rev-vdW-DF2 run on CH₃O(a) → CH₃(a) + O(a) on the Al-terminated (100) face of NiAl finished: r(C···O) of the scissile bond in the transition structure = 2.21 Å, magnitude of the imaginary vibrational wavenumber at the saddle point, slab kept rigid = 419 cm⁻¹, net adsorbate charge at the transition state from Bader analysis = -1.46 e, ZPE correction to the forward barrier = -0.14 eV
rev-vdW-DF2 run on reaction Ti(CH3CH(CH3)O)3* → TiO(CH3CH(CH3)O)2* + CH3CHCH3* on N/Ti-terminated TiN(100) finished: r(C···O) of the scissile bond in the transition structure = 2.08 Å, magnitude of the imaginary vibrational wavenumber at the saddle point, slab kept rigid = 377 cm⁻¹, net adsorbate charge at the transition state from Bader analysis = -0.45 e, ZPE correction to the forward barrier = -0.13 eV